Computed values

Task: estimate the PBEsol ΔSCF on r2SCAN+rVV10 geometries result for a C atom (in C2H5; bonded to 3 H and C) of reacted AlEt3 (split into C4H10Al (on O) and C2H5 (on Si)) on OH-terminated amorphous SiO₂ (4.1 OH nm⁻²) (0.69 nm⁻² coverage) (remark: not checked against measurements; one small patch, and a learned potential made the glass; the surface is metastable, as it has a lower form; other products may be lower).
Answer: ΔBE(C 1s) vs. C bonded to 3 H and C in AlEt3(g) -0.65 eV